Within ωB97X-V, the product complex of the gas-phase ligand exchange WHBr4 + AlH3 → WH2Br3 + AlH2Br (doublet) is found to have a W-Br bond length (bond that breaks during the reaction) of 4.51 Å, a tungsten-bromine bond order from Mayer analysis for the bond that the reaction breaks of 0.02, an Al-H bond length (bond that breaks during the reaction) of 3.12 Å, an aluminum-hydrogen bond order from Mayer analysis for the bond that the reaction breaks of 0.00, a W–H separation for the bond created by the reaction of 1.67 Å and a W-H Mayer bond order (bond formed by the reaction) of 0.94.
Within ωB97X-D3(BJ), the gas-phase protolysis WBr5 + HN(CH3)2 → W(N(CH3)2)Br4 + HBr is found to have a r(W–Br) of the reacting bond in the first reactant of 2.39 Å, a BO_Mayer(W–Br) of the reacting bond in reactant 1 of 1.20, a Hirshfeld stockholder charge of the first reactant's tungsten atom of 0.39 e, a separation between the H and N atoms of the second reactant's reacting bond of 1.01 Å and a Mayer bond order of the reacting H-N bond in the second reactant of 0.98.